DFT results

## In on Al's site near the interface of Al2O3 on As-terminated In0.5Ga0.5As(001), 0.4 Å into the amorphous Al2O3 from interface 1, the upper As-terminated (001) face of In0.5Ga0.5As against Al2O3, at a site bonded to 4 O
HISS results
remark: one site in one model; includes a wider rearrangement of the stack; not converged with the cell's size; the same calculation in HSE06 missed its lab check
thermodynamic charge transition level ε(0/-2) referenced to the In0.5Ga0.5As valence band maximum: 0.62 eV